optB88-vdW//rev-vdW-DF2 run on the reaction SiH(CH3)3* → SiH(CH3)2* + CH3* on Mo(110) precovered with 2.9 (CH3)3CN per nm², 1.75 nm² cell (remark: the same calculation in rev-vdW-DF2 missed its lab check on clean surfaces' barriers; only an estimate, as no saddle converged; the clean surface's cell may differ in width) finished: ΔE_TS relative to the clean surface (gas-phase reference for both) = 0.22 eV
RPBE//rev-vdW-DF2 run on bond-breaking step Ir(CH₂CHCH₂)(CO)₃* → Ir(CH₂CHCH)(CO)₃* + hydrogen adatom on iridium (111) with a preadsorbed NH density of 5.6 nm⁻², supercell area of 1.61 nm² (remark: the layer has a lower arrangement that the search missed; the barrier may be far too high, as the path may not begin at the reactant's lowest pose; the layer rearranges into a higher form than its reference, and a lower one may exist; the search may have missed a lower arrangement of the layer; the clean surface was searched harder than the layer) finished: ΔE_TS relative to the clean surface (gas-phase reference for both) = 1.49 eV
optB88-vdW//rev-vdW-DF2 run on CH₃OH* → CH₃O* + H* on Ru(0001) at a precoverage of 1.3 COD per nm², 1.59 nm² cell, cod: 1,5-cyclooctadiene (remark: the same calculation in rev-vdW-DF2 missed its lab check on clean surfaces' barriers; the clean surface's cell may differ in width) finished: ΔE_TS relative to the clean surface (gas-phase reference for both) = 0.00 eV
RPBE//rev-vdW-DF2 run on reaction Rh(C2H4)2(acac)* → Rh(CH3C(O)CHC(CH2)O)(C2H4)2* + H* on Rh(111) precovered with 1.3 acac per nm², 1.57 nm² cell, acac: acetylacetonate finished: ΔE_TS relative to the clean surface (gas-phase reference for both) = 0.67 eV